Task: estimate the DD-PBE0 on HSE06 geometries result for a Mn-on-Ga substitution in 3C-GaP (charge 0, spin 2, about C3v symmetry).
Answer: combined contribution of all gallium atoms to the net spin magnetisation 0.13 electrons, combined contribution of all manganese atoms to the net spin magnetisation 4.22 electrons and combined contribution of all phosphorus atoms to the net spin magnetisation -0.35 electrons